Q: What does HSE06 + transition-state theory with a kT/h prefactor give for a Si-O• centre near the interface of SiO₂ on Si(001), model 3 (5.3 Å into the amorphous SiO2 from interface 1, total charge 0, reaction: O-H → bare O + H on a nearby anion) (remark: one path at one site in one model; not checked against measurements)?
A: The log10 of the zero-point-corrected forward rate per second (at 125 °C) is -22.8, the log10 of the zero-point-corrected forward rate per second (at 400 °C) is -8.0, the log10 of the zero-point-corrected reverse rate per second (at 125 °C) is 8.5 and the log10 of the zero-point-corrected reverse rate per second (at 400 °C) is 10.5.